Compound; Symmetry; Case; Functional; Remark; Result
tetragonal CuSc2; I4/mmm, no. 139; -; DFT (PBEsol); without LO-TO splitting; highest zone-center phonon frequency 203 cm-1
cubic TaB; Fm-3m, no. 225; with the lattice vectors of TaC; PET-OMAD-S (machine-learned potential); -; "shear modulus (Hill average) 209.1 GPa; Young's modulus (Hill average) 518.4 GPa; elastic constant C11 760.7 GPa; elastic constant C12 117.3 GPa; elastic constant C44 155.7 GPa; Poisson's ratio (Hill average) 0.240"